DFT results

- metathesis reaction TiH(CH3)Cl2 + SiH4 → TiH2(CH3)Cl + SiH3Cl in the gas phase: r2SCAN-D4//ωB97X-D3(BJ) (remark: not checked against measurements) reaction enthalpy at 298 K 129.0 kJ/mol
- Ir(111), with a quarter layer of O in fcc hollows (2×2), B atom (bonded to 3 C, and to O of the surface) of intact adsorbed BMe3, coverage 0.98 per nm²: PBEsol ΔSCF on r2SCAN+rVV10 geometries (remark: not checked against measurements) core-level B 1s binding-energy shift (relative to B bonded to 3 C in gaseous BMe3, after adding the adsorbate-free surface's work function) -2.62 eV
- monoclinic HfO2 [P21/c], Al on Hf's site next to Nb on Hf's site, in its lowest form at each charge: HSE06 (remark: the supercell may bias an open shell's anisotropy; not checked against measurements) slope of the formation energy with tensile biaxial strain in the (001) plane (charge -1, Fermi level at the valence band top) 196 meV/%, slope of the formation energy with tensile strain under uniaxial stress along [100] (charge -1, Fermi level at the valence band top) 4 meV/%
- unsupported 6-cation-layer ZrO2 (010) slab cleaved from the antipolar Pbca phase, Miller indices referred to a 10.1 × 5.3 × 5.1 Å cell, 2 HF adsorbed per 51 Å² surface cell on each side: r2SCAN+rVV10 (remark: not checked against measurements) mean bond length of F bound to 2 cations (at the surface) 2.15 Å, mean Bader charge of F bound to 2 cations (at the surface) -0.77 e, mean bond length of O bound to 2 cations (at the surface) 1.99 Å, mean Bader charge of O bound to 2 cations (at the surface) -1.26 e, mean bond length of O bound to 3 cations (at the surface) 2.12 Å, mean Bader charge of O bound to 3 cations (at the surface) -1.33 e
- pyridine adsorbed on bare amorphous Al2O3, coverage 0.90 per nm², intact: r2SCAN+rVV10 (remark: one small patch, and a learned potential made the glass; a bond of the surface opens) deformation energy of the surface 0.88 eV, deformation energy of the adsorbate 0.03 eV, interaction energy of the deformed adsorbate and surface -2.73 eV, nonlocal dispersion term of the adsorption energy -0.33 eV
- rutile titanium(IV) oxide [P4_2/mnm, no. 136], ruthenium atom occupying a titanium lattice site (Ru_Ti), charge +3, spin 1/2, about Cs symmetry, nucleus: Ti with 6 O at 1.84 to 2.11 Å, 3.09 Å from the atom with the most spin, mean of 2 alike: r2SCAN on HSE06 geometries net spin on the atom (in its Voronoi cell) 0.015 electrons
- cubic Sc2O3 [Ia-3], F on O's site next to N on O's site, charge 0, atom: F with 4 Sc at 2.15 to 2.33 Å and 4 O at 2.71 to 2.76 Å, part of the defect: PBEsol ΔSCF on r2SCAN geometries (remark: such values missed their lab check, which had only other elements) core-level F 1s binding-energy shift (relative to F on O's site at charge +1) -0.37 eV
- breaking of the Si-O bond in a cluster model of SiO2, Si(OH)2F-OSiH3, on reaction with HF2⁻ in the aqueous phase, plus 4 explicit H2O, etchant conc. 1 M, proceeding associatively: ωB97M-V/SMD//B3LYP-D4 (remark: this method missed its lab check) electronic energy of the reactant complex relative to the separated reactants -51.1 kJ/mol, electronic energy of the first transition state relative to the separated reactants (Si-F forms) -43.3 kJ/mol, electronic energy of the first intermediate relative to the separated reactants (adduct) -64.5 kJ/mol, electronic energy of the second transition state relative to the separated reactants (H transfer) -40.1 kJ/mol, electronic energy of the second intermediate relative to the separated reactants (adduct) -43.4 kJ/mol, electronic energy of the third transition state relative to the separated reactants (Si-O breaks) -40.4 kJ/mol
- non-crystalline In-Zn oxide of metal composition In:Zn = 1:2, In atom (bonded to 4 O; to 5 O without the defect; 2.75 Å from the defect) at an O vacancy holding two H (charge 0; as two H on metals; the missing O was bonded to 2 In and 2 Zn; nearest metals Zn at 1.9 Å, In at 2.4 Å, Zn at 2.6 Å, In at 2.8 Å and Zn at 3.0 Å): LAK on r2SCAN geometries (remark: such values missed their lab check, which had only other elements; a learned potential made the glass) quadrupole coupling C_Q of ¹¹⁵In -109 MHz
- non-crystalline In-Ga oxide of metal composition In:Ga = 1:5, Ga atom (bonded to 5 O at 1.89 to 2.01 Å), quenched structure 3, no defects: HSE06 on r2SCAN geometries (remark: such values missed their lab check; a learned potential made the glass) quadrupole coupling C_Q of ⁷¹Ga 17.8 MHz
- bixbyite diindium trioxide, platinum atom occupying an indium lattice site (Pt_In), In site of S6 symmetry, charge state +2, 1 unpaired electrons, carrier scattering excluded, 1×10^20 cm^-3 defects: HSE06 (partly with r2SCAN force constants) + T-matrix and Boltzmann transport (remark: the same calculation in r2SCAN missed its lab check on dopants that give free carriers; the defect's scattering is probably a little low; leaves out scattering by the defect's spin or reorientation) lattice thermal conductivity at 300 K (free paths limited by boundaries to 20 nm) 3.48 W/(m K), lattice thermal conductivity at 300 K (free paths limited by boundaries to 100 nm) 5.62 W/(m K), lattice thermal conductivity at 300 K (free paths limited by boundaries to 1000 nm) 9.28 W/(m K)
- (10-10) face of AlN whose topmost Al atoms each carry one NH2 and whose topmost N atoms each carry one H, band of the N-H stretch of hydrogen-bonded NH bonded to three Al (one mode per cell) at the reacting site after the step N-H* + N-Hf(NH2)3* → (N)2Hf(NH2)2* + NH3 (earlier: HfCl4 binds at N-H and loses Cl as HCl, then NH3 replaces the grafted group's Cl with NH2, releasing HCl (three times)), simulation cell of 0.9 nm²: PBEsol (remark: the product may have lower forms) mean length of the stretching bonds 1.053 Å